magnesium manganese arsenide (MgMn$_{2}$As$_{2}$) (P$\bar{3}$m1) by r2SCAN+rVV10 → theoretical energy band gap 0.89 eV